Simulation summary

| Compound | Space group | Case | expt. | Functional | Remark | Formation energy [eV/atom] |
|---|---|---|---|---|---|---|
| NiPt2Co | R-3m | - | - | SCAN | doubtful: it includes the strain energy of another functional's geometry | -0.16 |
| Pd3Ni5 | I4/mmm | - | - | PET-OMat-S (machine-learned potential) | - | 0.04 |
| 1T-vanadium diselenide | - | - | - | DFT-r2SCAN | doubtful: it includes the strain energy of another functional's geometry | -0.83 |
| Al2LuScO6 | P-3m1 | - | - | MACE-MPA-0 (machine-learned potential) | - | -3.44 |
| SiC (silicon carbide) | P63/mmc | - | SiC (phase not stated): formation enthalpy = -65.3 kJ/mol (298 K, marked uncertain) | SevenNet-l3i5 (machine-learned potential) | - | 0.61 |
| NbSSe | P-6m2 | P-6m2 order with 5% unlike pairs | - | PBE+D3(BJ) | - | -1.01 |
| elpasolite-type AgKCs2F6 | - | - | - | WC | - | -2.13 |
| MgCuGaAl3O8 | R3m | - | - | DFT-PBEsol | - | -2.51 |
| CaCu5-type Cu5Y | - | - | - | DFT (LDA) | doubtful: it includes the strain energy of another functional's geometry | -0.19 |
| YSc2 | R-3m | - | - | PET-MAD-S 1.6 (machine-learned potential) | - | 0.06 |
| Zr2GeSiO8 | Pm | - | - | DFT-PBE | doubtful: it includes the strain energy of another functional's geometry | -2.69 |
| Zn3BN3 | P4/mmm | - | - | rVV10 | - | -0.05 |
| Si6C5Ge | P3m1 | - | - | rev-vdW-DF2 | - | -0.07 |
| ZrHf2SiO8 | Pmm2 | - | - | SevenNet-0 (machine-learned potential) | - | -3.00 |
| RuMn4Nb3C2 | P4/mbm | - | - | DFT-PBE | - | -0.08 |
| ZnSiSb2 | R3m | - | - | PBE+D3(BJ) | - | 0.15 |